Computed values

- (100) orthorhombic ordered Zr0.5Ti0.5Si surface (Pmn2_1, no. 31), thickness t = 5.6 Å: PBEsol WF 4.0 eV
- CaPd2As2, (100) film, about 9 Å thick (on the ordered crystal's own axes), with Si for the outermost As: PBEsol WF 4.1 eV
- trigonal SSnTe (P3m1, no. 156), two-dimensional structure, 2-layer-thick film: r2SCAN+D3(BJ) WF 5.0 eV
- Ni2CuSn (Ama2), (100) surface, 8.5 Å film: PBE WF 4.5 eV
- (311) face-centered cubic Au surface, thickness t = 8.6 Å: PBEsol WF 5.2 eV [measured: Au (Fm-3m): work function 5.1 eV (approximate)]
- VWSi4 (C2/m), (100) surface, 11.8 Å film: PBE WF 4.3 eV
- trigonal NbSSe (P3m1, no. 156), two-dimensional structure, 3-layer-thick film: PBE (remark: doubtful) WF 4.9 eV
- (11-20) trigonal C2CrMo3N2 surface (P-3m1, no. 164), thickness t = 4.2 Å: LDA WF 4.5 eV
- (110) tetragonal ordered Sc0.5In0.5N surface (P4/mmm, no. 123), thickness t = 6.8 Å: LDA WF 4.1 eV
- (100) monoclinic Au3Pd2 surface (C2/m, no. 12), thickness t = 12.1 Å: rev-vdW-DF2 WF 5.3 eV
- (100) orthorhombic AuCuSn8 surface (C222, no. 21), thickness t = 12.9 Å: r2SCAN WF 4.3 eV
- (11-20) trigonal CGeSi2 surface (P3m1, no. 156), thickness t = 5.2 Å: PBEsol WF 4.7 eV
- monoclinic ordered MoS0.75Te1.25 (Pm, no. 6), two-dimensional structure, 2-layer-thick film: LDA (remark: doubtful) WF 4.6 eV
- ReSTe (F-43m), (001) surface, 5.1 Å film: RPBE WF 4.7 eV
- CIY, neutral Y antisite on the I site (YI) in a sheet, supercell size: 24 atoms: PBEsol (remark: doubtful) WF 4.5 eV
- (100) monoclinic TaW5 surface (P2/m, no. 10), thickness t = 5.5 Å: LDA WF 4.5 eV